First-principles data

1. Li₂AgSb (space group #225): RPBE computed band gap 0.00 eV
2. NbMoS₄, two-dimensional crystal: DFT (LDA) density of electronic states g(E) within roughly 0.2 eV on either side of the Fermi level 0.483 states/eV per atom
3. Cs2SnI6 (space group Fm-3m): DFT-PBEsol bulk modulus B_0 11 GPa
4. PtCoSi (space group F-43m): MACE-MPA-0 (machine-learned potential) (remark: without LO-TO splitting) maximum zone-center phonon frequency (no LO-TO splitting) 235 cm^-1
5. Ta₂S₅ (space group #65): DFT-PBE formation energy per atom -0.71 eV per atom
6. ordered In₀.₅Al₀.₅P (space group #115), [001] axis strained uniaxially by +1%: DFT-HSE06 computed E_g^dir 2.526 eV [experiment: In0.5Al0.5P (alloy, F-43m): smallest direct gap 2.61 eV (film, 6e+17 carriers per cm³, p-type cladding layer in laser structure, photoreflectance)]
7. Cd₂ZnTe₃ (space group #44), [001] axis strained uniaxially by -0.75%: PBE0 computed band gap 2.37 eV
8. ordered TiGe₀.₅Si₁.₅ (space group #5): DFT-PBEsol formation energy per atom -0.62 eV per atom
9. ZrWO5 (space group P1): DFT-PBE cell volume per atom 14.6 Å3/atom
10. TiVO₄ (space group #65), (010)-plane biaxial strain: +0.5%: PBEsol+U total magnetic moment per atom 0.17 μB per atom
11. Pt₂CoNiSi₄ (space group #6): DFT-PBE ρ_calc 9.388 g/cm³, mean nearest-neighbour (NN) spacing 2.353 Å, lattice parameter a 5.356 Å, b 3.479 Å, lattice constant c 5.886 Å, ∠(a, c) of the conventional cell 90.14 degrees
12. GaAl₂NP₂ (space group #156): PBE0 computed E_g^dir 1.510 eV